Computed values

Q: What does r2SCAN give for the V$_\text{Zn}^{0}$ defect in HgZnSe$_2$ (space group R3m, no. 160) (simulation box of 28 atoms)?
A: The mean outward relaxation of the nearest neighbours around the defect is -0.059 Å and the greatest distance moved by any host atom is 0.252 Å.

Task: estimate the r2SCAN result for the V$_\text{K}^{0}$ defect in parascandolaite (potassium magnesium trifluoride) (simulation box of 40 atoms).
Answer: mean outward relaxation of the nearest neighbours around the defect 0.068 Å and greatest distance moved by any host atom 0.068 Å